ZrSnO4 (zirconium tin oxide) (space group I-4m2, #119), (100) surface, thickness t = 9.9 Å by HSE06 -> CBM depth below vacuum 3.43 eV
Sb2S3, sheet by HSE06 -> CBM depth below vacuum 3.75 eV
CaYAgS3 (calcium yttrium silver sulfide) (space group P2_1/m, #11), (100) surface, thickness t = 7.3 Å by r²SCAN+SOC -> CBM depth below vacuum 4.01 eV
BaCuPS4 (space group I-4, #82), (100) surface, thickness t = 16.9 Å by r2SCAN -> CBM depth below vacuum 2.63 eV